Computed values

According to PBEsol, Al-site Cd in Nb₄AlC₂ [Cmcm] (1 out of 4) (remark: doubtful: it relaxed to a cell whose proportions differ from the given one's by over 8%) has a ΔE_sub of 1.43 eV. At the r2SCAN level, Ga-site Na in D019 Fe₃Ga [P6₃/mmc] (1 out of 6) shows a lattice parameter a of 5.225 Å, a c lattice constant of 4.235 Å, a doped-site bond distance d_avg, averaged over the 12 nearest neighbours of 2.676 Å and a ΔV_atom/V_atom of 2.666 %. At the r2SCAN level, neutral Pt on the Fe site in Fe₂Pt₃Ni₃ [Pmmm] (supercell of 32 atoms) shows a mean density of states in a window of roughly ±0.4 eV centred on EF of 0.658 states/eV per atom, an electron spin polarization in an energy window around EF of -54.38 %, a total spin moment ms of the cell of 37.95 μB and a max. atomic spin moment ms of 3.431 μB. At the PBEsol level, Sn-site Mn in Fe₃Sn [P6₃/mmc] (1 out of 6) shows a mean density of states in a window of roughly ±0.4 eV centred on EF of 0.907 states/eV per atom, an electron spin polarization in an energy window around EF of -23.53 %, a total spin moment ms of the cell of 42.73 μB and a max. atomic spin moment ms of 3.279 μB. At the PBEsol level, Ca2NH [Fd-3m] shows a K0 of 59 GPa. At the r2SCAN level, I-site Te in BaH₄O₂I₂ [C2/c] (1 out of 8) shows a ΔE_sub of 2.34 eV. According to SevenNet-l3i5 (machine-learned potential), neutral In on the Rh site in MgRh₂In [P4/mmm] (relative to the pure elements, supercell of 32 atoms) has a formation energy of 1.29 eV. At the MS-PBEl level, Rb₂AgAuH₆(100) surface [I4/mmm] (t_film = 8.7 Å) shows an electron affinity (EA) of 1.80 eV. At the r2SCAN level, MoFe₄ [I4/m] (remark: doubtful) shows a mean density of states in a window of roughly ±0.4 eV centred on EF of 0.559 states/eV per atom, an electron spin polarization in an energy window around EF of 1.09 % and a max. atomic spin moment ms of 2.446 μB. According to r²SCAN+SOC, Al-site Hg in Mg₃ZnAl₃ [P6₃/m] (1 out of 12) (remark: doubtful: it includes the strain energy of another functional's geometry) has a ΔE_sub of -0.20 eV. At the HSE06 level, Sc₆Zn₂CS [C2/m] shows a formation energy from the elements of -0.74 eV per atom. According to LDA, the neutral Al vacancy (site 5 of 7) in Al₇P₅As₂ [R3m] (relative to the pure elements, supercell of 56 atoms) (remark: doubtful: it includes the strain energy of another functional's geometry) has a formation energy of 5.10 eV.